First-principles data

free-standing brookite TiO2 nanosheet with (001) faces and 6 cation layers, 3 adsorbed H2O per face per 50 Å² surface unit cell, indices based on a 9.2 × 5.4 × 5.1 Å unit cell; LDA on r2SCAN+rVV10 geometries (remark: not checked against measurements; these methods wrongly put other TiO2 phases below rutile); total energy referenced to the bulk P42/mnm rutile phase and isolated H2O molecules (T = 0 K) -83.3 meV per cation; E_bulk(parent crystal) − E_bulk(rutile, P42/mnm) -31.7 meV per cation